Computed values

## ruthenium (P6_3/mmc), bound vacancy–argon pair, exposed to Ar at a partial pressure of 1 bar, vacancy population equilibrated, in the absence of compound formation
r2SCAN results
remark: not checked against measurements
log10 of the equilibrium concentration of dissolved Ar in atoms per host atom at 100 °C: -126.3
log10 of the equilibrium concentration of dissolved Ar in atoms per host atom at 400 °C: -72.7
log10 of the equilibrium concentration of dissolved Ar in atoms per host atom at 800 °C: -47.9